First-principles data

Compound; Symmetry; Case; Functional; Remark; Result
an O vacancy near the interface of amorphous HfO2 on amorphous In3GaZn2O8; -; 0.4 Å into the amorphous HfO2 from interface 1, at a site bonded to 2 Hf + 1 In + 1 Zn; hybrid DFT (HSE06); "one site in one model; includes a wider rearrangement of the stack; not converged with the cell's size; a lower structure may be missing; this method missed its lab check"; effective correlation energy U (charge +1) -0.83 eV
α-cristobalite SiO₂(101) surface with 4.9 single silanol groups per nm²; -; "band of the O-H stretch of hydrogen-bonded OH bonded to Si (the lower in wavenumber of 2 such; one mode per cell) at the reacting site after the step O-H* + Hf(MeCp)2Me(OMe) → O-Hf(MeCp)2(OMe)* + CH4, 1.6 nm² surface cell"; r2SCAN+rVV10; "such values missed their lab check in r2SCAN+rVV10; the product may have lower forms; rough for a hydrogen-bonded group"; anharmonic wavenumber (Morse estimate) 3220 cm-1
freestanding HfO₂ membrane with (001) faces and 2 cation layers, derived from the polar oIII polymorph (Pca2_1); -; polar axis [001], (1×2) surface cell of 52 Å², 1 O²⁻ per cell transferred from the P− to the P+ surface, signs refer to the as-cut polarization; r2SCAN on r2SCAN+rVV10 geometries; "not checked against measurements; the film left that phase as it relaxed, and what it became depends on the search"; "excess energy per surface area (mean of both faces, relative to the crystal) 1.433 J/m²; energy relative to the bulk monoclinic (P21/c) phase 1233.3 meV per cation; vacuum level at the polarization's positive face minus that at its negative face 0.00 eV"
clean Cu(111); -; ordered monolayer of the phosphonic acid C4H11O3P (R-PO(OH)2 → RPO3* + H2, R = butyl); rev-vdW-DF2; "this kind of calculation missed its lab check; at one density or more, includes a rearrangement of the surface; at one density or more, without spin, though the layer may be magnetic"; packing density with the lowest energy per molecule (out of 3.64, 4.55 and 5.21) 4.55 molecules/nm²
tantalum monophosphide; I4₁md; suspended (001)-oriented film, 0.57 nm in thickness,, thickness: 4 atomic layers, surfaces: nonequivalent, top termination: Ta, temperature: 300 K, current direction: less conductive in-plane <100>; RPBE on rescaled r2SCAN geometries; "not checked against measurements; functionals differ widely on its moments"; "ballistic conductance per width 4.95 G₀/nm; ballistic conductance per cross-sectional area 0.668 ×10¹⁵ S/m²; ratio to the bulk's ballistic conductance per area 13.2; ratio to the bulk's conductivity (at the same constant relaxation time) 7.21; share of the ballistic conductance in the majority spin channel 49 %"
the gas-phase dissociative electron attachment e⁻ + AlClBr → AlCl + Br⁻; -; -; B2GP-PLYP-D3(BJ)//ωB97X-D3(BJ); not checked against measurements; thermochemical threshold energy at 0 K -0.89 eV
gaseous Zn(OH); -; name: hydroxozinc; ωB97M-V without VV10//ωB97X-D3(BJ); -; dipole moment 1.98 D
amorphous In-Ga-Zn oxide (In:Ga:Zn = 1:1:4); -; "O vacancy holding two H (charge +1; as two H on metals; the missing O was bonded to 2 In and 2 Zn; nearest metals Zn at 2.0 Å, In at 2.0 Å, Zn at 2.2 Å, In at 2.9 Å and Ga at 3.0 Å)"; DFT (r2SCAN); "not checked against measurements; a learned potential made the glass; the structure isn't a minimum in HSE06; this form is never the stable one in HSE06"; "standard deviation of the whole ESR pattern from In, Ga and H hyperfine splittings 16.5 mT; standard deviation of the whole ESR pattern from In, Ga and H hyperfine splittings (without the nucleus that adds most) 10.1 mT; participation ratio of the spin (as a share of a cell of about 160 atoms) 0.050"
gas-phase dissociation AlHMeCl⁻ → AlMeCl + H⁻; -; -; ωB97M-V//ωB97X-D3(BJ); not checked against measurements; dissociation energy at 0 K 3.19 eV
freestanding HfO₂ membrane with (001) faces and 6 cation layers, derived from the polar oIII polymorph (Pca2_1); -; polar axis c, 1×2 cell, with 2 × (OH⁻ added on the positive face and H⁺ added on the negative face), doped with 1 La for Hf and 1 interstitial H per 52 Å² cell, dopants in the outermost cation layer at the polarization's negative face; r2SCAN+rVV10; "not checked against measurements; sensitive to the arrangement of H"; change on doping in the vacuum-level step (polarization's positive face minus polarization's negative face) 0.48 eV
low-density a-InGaZnO₄ model with ρ = 5.24 g·cm⁻³; -; O atom (bonded to 1 In and 2 Ga at 1.85 to 2.18 Å), non-defective cell, melt-quench realization 4; DFT (r2SCAN); "such values missed their lab check; a learned potential made the glass"; "quadrupole coupling C_Q of ¹⁷O 6.17 MHz; field-gradient asymmetry η 0.18"
initially clean α-Al₂O₃(0001) surface after adsorption of 0.7 HCl molecules per nm²; -; 1.37 nm² supercell; r2SCAN+rVV10; -; "mean Bader charge before the modification (surface O bonded to 1 H of the added atoms) -1.71 e; mean Bader charge after the modification (surface O bonded to 1 H of the added atoms) -1.52 e; mean length of the intact back bonds to Al before the modification (surface O bonded to 1 H of the added atoms) 1.791 Å; mean length of the intact back bonds to Al after the modification (surface O bonded to 1 H of the added atoms) 1.953 Å"
pristine CoSi₂(111) terminated by a complete Si–Co–Si triple layer; -; "surface Co atom (bonded to 7 Si, and to Si of the adsorbate; 0.4 Å below the adsorbate-free surface's top heavy atom) beside reacted SiF4 (split into F3Si (on Co) and F (on Si)), adsorption density 0.91 nm⁻²"; r2SCAN+rVV10; other products may be lower; "shortest bond length Co-Si 2.25 Å; longest bond length Co-Si 2.46 Å; bond length Co-Si (to the adsorbate) 2.29 Å"
C_Cl defect in a free-standing BiOCl monolayer; -; -; hybrid DFT (HSE06); "the same atoms are lower as another defect; one charge is never the lowest in HSE06 (negative U); such values missed their lab check"; "transition level above valence band (0/-1) 2.59 eV; transition level below conduction band (0/-1) 1.18 eV; transition level relative to the vacuum level (0/-1) -5.59 eV"
tantalum disilicide(101̄1); P6₄22; outer planes as cut: Si/TaSi/Ta/TaSi at depths of 0.0/0.5/1.1/1.7 Å; rev-vdW-DF2; not checked against measurements; "surface energy (at mid-range chemical potentials) 2.3 J/m²; surface energy (Si-poor limit) 2.3 J/m²; surface energy (Si-rich limit) 2.4 J/m²"
tetragonal ZrO₂:Ca,Mo (P42/nmc, 3.12% Ca and 3.12% Mo relative to all cations); -; relaxed lattice parameters and positions (zero stress), one Zr₃₀CaMoO₆₄ SQS, no configurational averaging; r2SCAN+rVV10; -; "density 5.992 g/cm³; effective polar phonon frequency 229 cm-1"
gas-phase reaction Zr(NMe2)3(OEt) → Zr(NMe2)3(OH) + C2H4; -; -; ωB97M(2)//PBE0-D3(BJ); not checked against measurements; activation enthalpy at 298 K (one step) 277.1 kJ/mol
gaseous trimethoxyborane (B(OMe)3); -; "O atom (bonded to B and C; one of 3 alike), isolated-molecule calculation"; PBEsol ΔSCF on r2SCAN+rVV10 geometries; -; "core-level O 1s binding energy (from the vacuum level, calibrated to one measured line) 538.45 eV; core-level O 1s binding-energy shift (relative to O bonded to 2 H in gaseous H2O) -1.45 eV"
diamond-cubic Ge; Fd-3m; Pt on Ge's site, net spin 1 μB at charge -1 and 0 μB at charge -2; HISS; "the spin is unsure; such values missed their lab check"; "vertical emission energy if radiative (electron capture at charge -1) 0.08 eV; vertical photoionization energy (electron release from charge -2) 0.38 eV; vertical emission energy if radiative (hole capture at charge -2) 0.69 eV; vertical photoionization energy (hole release from charge -1) 0.98 eV"
second intermediate in the aqueous cleavage of the Si-O bond of Si(OSiH3)F2-OSiH3 (a cluster model of SiO2) by HF2⁻ with NH4⁺; -; "3 further explicit waters, etchant at 1 mol/L, its parts already together, associative path; at this point: adduct"; B3LYP-D4/C-PCM; -; Si-O distance (bond to the leaving group) 1.905 Å
elementary step Al(C₂H₅)₂F* → Al(C₂H₅)₂* + F* at the Al/Rh-terminated (110) surface of RhAl; -; -; harmonic transition-state theory on rev-vdW-DF2; this method missed its lab check on barriers; "log10 of the forward rate constant in s⁻¹ (200 °C) 5.1; log10 of the forward rate constant in s⁻¹ (300 °C) 6.7; log10 of the forward rate constant in s⁻¹ (400 °C) 7.9; log10 of the backward rate constant in s⁻¹ (300 °C, per site at unit coverages) 12.5; log10 of the reaction probability per collision from the gas (300 °C) 0.0"
Nb(110) bearing 7.3 terrace F per nm²; -; etch step *NbO + *F → NbOF(g) (the Nb is an adatom, and takes F from the terrace), 1.23 nm² supercell; r2SCAN+rVV10; not checked against measurements; "activation barrier 0.44 eV; reverse barrier (from the adsorbed products) 0.29 eV"
gaseous MoF5(NHMe); -; name: pentafluoro(methylamido)molybdenum; B2GP-PLYP-D3(BJ)//ωB97X-D3(BJ); "not checked against measurements; the ion is at best metastable"; adiabatic ionization energy 9.84 eV
polar orthorhombic (Pca21) HfO₂ with Y on 6.25% of the cation sites and Ta on 6.25% of the cation sites; -; (001) film, +2% epitaxial strain, one Hf₂₈Y₂Ta₂O₆₄ SQS supercell; DFT (LDA); not checked against measurements; theoretical band gap (counting any defect levels) 3.7 eV